LaIr2PdAl4 (R-3m), (10-10) surface, 3.7 Å film; BLYP (remark: doubtful); average DOS within approximately ±0.2 eV of the Fermi level: 0.567 states/eV per atom
Sr2Ca2Si3GeN4 (Pm); HSEsol (remark: doubtful: it includes the strain energy of another functional's geometry); excess enthalpy over a mechanical mixture of P21/m SrCaGe2N2 and P21/m SrCaSi2N2: 18.62 meV/atom
SnTeS4 (Pmn2_1), 2D sheet, 2-layer slab; r2SCAN+D3(BJ); energy of cleavage: 0.3 J/m^2
SrZrSb2O8 (Cmmm); SevenNet-l3i5+D3(BJ) (machine-learned potential); incompressibility: 156 GPa
europium iodide EuI2 (Pbca), (001) face, 8.1 Å thick; DFT-HSE06; electron affinity: 1.8 eV
Ca-Mg-Ag-Au compound CaMgAg2Au3 (C2); BEEF-vdW; volume per atom: 21 Å³/atom
Y-Rh-Au compound Y3Rh2Au3, thin film exposing the (10-10) face, slab thickness of about 12 Å, indexed in the ordered cell, Rh atoms nearest the surface replaced with Ru; DFT-PBEsol; ⟨d_NN⟩: 2.753 Å; height difference Δz between the highest and lowest atoms: 10.81 Å; substituent–host NN distance in the slab: 2.694 Å
IrCo2 (P-6m2), (11-20) surface, 3.9 Å film; HISS (remark: not the ground state); average DOS within approximately ±0.2 eV of the Fermi level: 0.182 states/eV per atom